Q: What does PBEsol on r²SCAN geometries give for one impact of a neutral 25 eV Ar atom on pristine monoclinic HfO2(-111) (incident along the normal, aimed at a point 0.1 Å from the highest atom, which is O, on a line that passes 0.10 Å from O at the top and 1.82 Å from Hf 0.9 Å below the top, slab at 0 K) (remark: not checked against measurements; one trajectory, not a mean)?
A: The net energy change of the relaxed slab plus any departed species at rest, relative to the pristine slab and the free projectile is 1.74 eV.

Task: estimate the RPBE on r²SCAN geometries result for one impact of a neutral 50 eV Ar atom on Si(100)-(2×1), with one Cl on each dimer atom (incident at 55° from the normal, on a line that passes 1.76 Å from Cl 1.9 Å above the top and 0.50 Å from Cl 1.9 Å above the top, slab at 0 K) (remark: not checked against measurements; one trajectory, not a mean).
Answer: net energy change of the relaxed slab plus any departed species at rest, relative to the pristine slab and the free projectile 4.71 eV